DFT results

Crystal & Case & Functional & Remark & Result \\
\hline
low-density a-InGaZnO$_{4}$ (ρ = 5.53 g/cm³) & Zn atom (neighbours O at 1.99, 2.01, 2.01 and 2.05 Å; nearest metal Ga at 2.87 Å; 1.87 Å from the defect) at an O vacancy (charge +1; the missing O was bonded to 1 In, 1 Ga and 1 Zn; nearest metals Ga at 1.7 Å, Zn at 1.9 Å, In at 2.3 Å, Ga at 2.8 Å and Ga at 3.3 Å) & HSE06 on r2SCAN geometries & a learned potential made the glass; this form is never the stable one in HSE06 & spin-up minus spin-down s-electron count in the atomic PAW sphere 0.012 electrons; atomic p spin population (PAW sphere) 0.023 electrons; d spin density integrated over the atom's PAW sphere 0.020 electrons \\
a-InGaZnO (In:Ga:Zn = 2:1:3) & O atom (neighbours Ga at 1.97 Å (which has 4 O), Zn at 1.98 Å (3 O), Zn at 1.98 Å (4 O), Zn at 2.06 Å (4 O); 2.48 Å from the defect) at an O vacancy (charge +1; the missing O was bonded to 2 In, 1 Ga and 1 Zn; nearest metals In at 1.9 Å, Zn at 2.2 Å, Ga at 2.3 Å, In at 2.8 Å and Zn at 3.7 Å) & LAK on r2SCAN geometries & a learned potential made the glass; this form is never the stable one in HSE06 & spin-up minus spin-down s-electron count in the atomic PAW sphere 0.005 electrons; atomic p spin population (PAW sphere) 0.047 electrons \\
amorphous In-Ga-Zn oxide (In:Ga:Zn = 1:3:2) & In atom (neighbours O at 2.06, 2.14, 2.24, 2.27, 2.34 and 2.46 Å; nearest metal Ga at 2.97 Å; 6.35 Å from the defect) at an O vacancy holding one H (charge 0; as H on metal; the missing O was bonded to 2 Ga and 1 Zn; nearest metals Ga at 1.7 Å, Zn at 2.0 Å, Ga at 2.8 Å, Ga at 3.3 Å and Ga at 3.3 Å) & LAK on r2SCAN geometries & a learned potential made the glass; it may ionize in a larger cell; this form is never the stable one in HSE06 & spin-up minus spin-down s-electron count in the atomic PAW sphere 0.002 electrons; atomic p spin population (PAW sphere) 0.000 electrons; d spin density integrated over the atom's PAW sphere 0.000 electrons \\
amorphous Ga-Zn-O with Ga:Zn = 1:1 & Ga atom (neighbours O at 1.82, 1.84, 1.84 and 1.95 Å; nearest metal Ga at 2.89 Å; 3.9 Å from the defect) at an O vacancy (charge +1; the missing O was bonded to 2 Ga and 1 Zn; nearest metals Ga at 1.8 Å, Zn at 2.0 Å, Ga at 2.7 Å, Ga at 3.5 Å and Ga at 3.6 Å) & DFT-r2SCAN & a learned potential made the glass; this form is never the stable one in HSE06 & spin-up minus spin-down s-electron count in the atomic PAW sphere 0.001 electrons; atomic p spin population (PAW sphere) -0.001 electrons; d spin density integrated over the atom's PAW sphere 0.002 electrons \\
Ga$_{2}$O$_{3}$ (amorphous) & O atom (neighbours Ga at 1.78 Å (which has 4 O), Ga at 1.89 Å (4 O), Ga at 1.91 Å (4 O); 2.06 Å from the defect) at an O vacancy (charge +1; the missing O was bonded to 3 Ga; nearest metals Ga at 1.7 Å, Ga at 1.7 Å, Ga at 2.5 Å, Ga at 3.1 Å and Ga at 3.1 Å) & HSE06 on r2SCAN geometries & a learned potential made the glass; this form is never the stable one in HSE06 & spin-up minus spin-down s-electron count in the atomic PAW sphere 0.007 electrons; atomic p spin population (PAW sphere) 0.045 electrons \\
a-InGaZnO (In:Ga:Zn = 1:3:6) & Zn atom (neighbours O at 1.91, 1.92, 2.06 and 2.29 Å; nearest metal Ga at 2.95 Å; 4.7 Å from the defect) at an O vacancy (charge +1; the missing O was bonded to 1 Ga and 3 Zn; nearest metals Ga at 1.8 Å, Zn at 1.9 Å, Zn at 2.3 Å, Zn at 2.7 Å and Zn at 3.0 Å) & HSE06 on r2SCAN geometries & a learned potential made the glass; this form is never the stable one in HSE06 & spin-up minus spin-down s-electron count in the atomic PAW sphere 0.003 electrons; atomic p spin population (PAW sphere) 0.002 electrons; d spin density integrated over the atom's PAW sphere 0.000 electrons \\
amorphous Ga-Zn-O with Ga:Zn = 5:1 & O atom (neighbours Ga at 1.84 Å (which has 4 O), Ga at 1.88 Å (3 O), Ga at 1.93 Å (5 O); 2.98 Å from the defect) at an O vacancy (charge +1; the missing O was bonded to 3 Ga; nearest metals Ga at 1.7 Å, Ga at 1.8 Å, Ga at 2.3 Å, Ga at 3.4 Å and Ga at 3.4 Å) & HSE06 on r2SCAN geometries & a learned potential made the glass; this form is never the stable one in HSE06 & spin-up minus spin-down s-electron count in the atomic PAW sphere 0.007 electrons; atomic p spin population (PAW sphere) 0.050 electrons \\
amorphous Ga-Zn-O with Ga:Zn = 2:1 & Zn atom (neighbours O at 1.93, 1.94, 1.96 and 1.99 Å; nearest metal Ga at 3.02 Å; 4.93 Å from the defect) at an O vacancy (charge +1; the missing O was bonded to 2 Ga and 2 Zn; nearest metals Ga at 2.2 Å, Ga at 2.3 Å, Zn at 2.4 Å, Zn at 2.6 Å and Ga at 3.5 Å) & DFT-r2SCAN & a learned potential made the glass; this form is never the stable one in HSE06 & spin-up minus spin-down s-electron count in the atomic PAW sphere 0.002 electrons; atomic p spin population (PAW sphere) 0.002 electrons; d spin density integrated over the atom's PAW sphere 0.002 electrons \\
amorphous In-Zn-O with In:Zn = 5:1 & O atom (neighbours Zn at 1.94 Å (which has 4 O), Zn at 2.14 Å (5 O), In at 2.16 Å (6 O), In at 2.17 Å (4 O); 3.04 Å from the defect) at an O vacancy (charge +1; the missing O was bonded to 4 In; nearest metals In at 1.9 Å, In at 2.1 Å, In at 2.4 Å, In at 2.9 Å and In at 3.7 Å) & LAK on r2SCAN geometries & a learned potential made the glass; it may ionize in a larger cell; this form is never the stable one in HSE06 & spin-up minus spin-down s-electron count in the atomic PAW sphere 0.005 electrons; atomic p spin population (PAW sphere) 0.058 electrons \\
a-InGaZnO (In:Ga:Zn = 1:1:4) & Zn atom (neighbours O at 1.91, 1.98 and 2.01 Å; nearest metal Zn at 2.84 Å; 1.88 Å from the defect) at an O vacancy (charge +1; the missing O was bonded to 1 Ga and 2 Zn; nearest metals Ga at 1.7 Å, Zn at 1.9 Å, Zn at 2.8 Å, Ga at 3.3 Å and Zn at 3.4 Å) & HSE06 on r2SCAN geometries & a learned potential made the glass; this form is never the stable one in HSE06 & spin-up minus spin-down s-electron count in the atomic PAW sphere 0.037 electrons; atomic p spin population (PAW sphere) 0.044 electrons; d spin density integrated over the atom's PAW sphere 0.005 electrons \\
amorphous In-Ga-Zn oxide (In:Ga:Zn = 1:4:1) & In atom (neighbours O at 2.08, 2.21, 2.25, 2.27 and 2.30 Å; nearest metal Ga at 2.76 Å; 2.13 Å from the defect) with the most spin in its sphere at an O vacancy (charge +1; the missing O was bonded to 1 In, 2 Ga and 1 Zn; nearest metals In at 2.1 Å, Ga at 2.4 Å, Zn at 2.6 Å, Ga at 2.8 Å and Zn at 3.2 Å) & LAK on r2SCAN geometries & a learned potential made the glass; this form is never the stable one in HSE06 & spin-up minus spin-down s-electron count in the atomic PAW sphere 0.123 electrons; atomic p spin population (PAW sphere) 0.087 electrons; d spin density integrated over the atom's PAW sphere 0.006 electrons \\
amorphous In-Ga-Zn oxide (In:Ga:Zn = 2:1:1) & In atom (neighbours O at 2.06, 2.13, 2.14, 2.19 and 2.24 Å; nearest metal Zn at 2.99 Å; 4.34 Å from the defect) at an O vacancy holding two H (charge +1; as two H on metals; the missing O was bonded to 1 In, 1 Ga and 2 Zn; nearest metals In at 1.8 Å, Zn at 2.2 Å, Zn at 2.2 Å, Ga at 2.3 Å and Zn at 3.5 Å) & DFT-r2SCAN & a learned potential made the glass; the structure isn't a minimum in HSE06; this form is never the stable one in HSE06 & spin-up minus spin-down s-electron count in the atomic PAW sphere -0.001 electrons; atomic p spin population (PAW sphere) 0.000 electrons; d spin density integrated over the atom's PAW sphere 0.001 electrons \\
amorphous In-Zn oxide (In:Zn = 1:2) & H atom (neighbours Zn at 1.64 Å (which has 3 O), Zn at 1.73 Å (3 O); nearest O at 2.58 and 2.68 Å) at an O vacancy holding one H (charge 0; as H on metal; the missing O was bonded to 1 In and 3 Zn; nearest metals In at 1.9 Å, Zn at 1.9 Å, In at 2.4 Å, In at 2.6 Å and Zn at 3.2 Å) & LAK on r2SCAN geometries & a learned potential made the glass; it may ionize in a larger cell; this form is never the stable one in HSE06 & spin-up minus spin-down s-electron count in the atomic PAW sphere 0.002 electrons \\
amorphous Ga-Zn oxide (Ga:Zn = 1:2) & Zn atom (neighbours O at 1.85, 1.86 and 1.98 Å; nearest metal Zn at 2.89 Å; 4.55 Å from the defect) at an O vacancy (charge +1; the missing O was bonded to 1 Ga and 2 Zn; nearest metals Zn at 1.7 Å, Ga at 1.9 Å, Zn at 2.5 Å, Zn at 3.4 Å and Zn at 3.4 Å) & LAK on r2SCAN geometries & a learned potential made the glass; this form is never the stable one in HSE06 & spin-up minus spin-down s-electron count in the atomic PAW sphere 0.002 electrons; atomic p spin population (PAW sphere) 0.002 electrons; d spin density integrated over the atom's PAW sphere 0.001 electrons \\
a-InGaZnO (In:Ga:Zn = 3:1:2) & In atom (neighbours O at 2.11, 2.11 and 2.14 Å; nearest metal In at 3.16 Å; 1.76 Å from the defect) with the most spin in its sphere at an O vacancy (charge +1; the missing O was bonded to 1 In, 1 Ga and 2 Zn; nearest metals In at 1.8 Å, Zn at 2.2 Å, Zn at 2.6 Å, Ga at 3.0 Å and Ga at 3.6 Å) & HSE06 on r2SCAN geometries & a learned potential made the glass; this form is never the stable one in HSE06 & spin-up minus spin-down s-electron count in the atomic PAW sphere 0.177 electrons; atomic p spin population (PAW sphere) 0.086 electrons; d spin density integrated over the atom's PAW sphere 0.003 electrons \\
amorphous In-Zn oxide (In:Zn = 2:1) & In atom (neighbours O at 2.06, 2.09, 2.15, 2.15 and 2.30 Å; nearest metal In at 3.38 Å; 4.75 Å from the defect) at an O vacancy (charge +1; the missing O was bonded to 3 In; nearest metals In at 1.5 Å, In at 1.9 Å, In at 3.4 Å, Zn at 3.5 Å and In at 3.5 Å) & DFT-r2SCAN & a learned potential made the glass; it may ionize in a larger cell; this form is never the stable one in HSE06 & spin-up minus spin-down s-electron count in the atomic PAW sphere 0.005 electrons; atomic p spin population (PAW sphere) 0.002 electrons; d spin density integrated over the atom's PAW sphere 0.001 electrons \\
a-InGaZnO (In:Ga:Zn = 3:2:1) & In atom (neighbours O at 2.05, 2.06, 2.07 and 2.08 Å; nearest metal Ga at 3.31 Å; 4.29 Å from the defect) at an O vacancy (charge +1; the missing O was bonded to 3 In; nearest metals In at 2.1 Å, In at 2.4 Å, In at 3.2 Å, In at 3.3 Å and Ga at 3.5 Å) & HSE06 on r2SCAN geometries & a learned potential made the glass; it may ionize in a larger cell; this form is never the stable one in HSE06 & spin-up minus spin-down s-electron count in the atomic PAW sphere 0.012 electrons; atomic p spin population (PAW sphere) 0.003 electrons; d spin density integrated over the atom's PAW sphere 0.000 electrons \\